First-principles data

formula & space group & functional & lowest optical phonon frequency at Γ (imaginary shown as negative) [cm^-1] \\
\hline
CaAuPtGe2 & I-4m2 & DFT (PBEsol) & -29.18 \\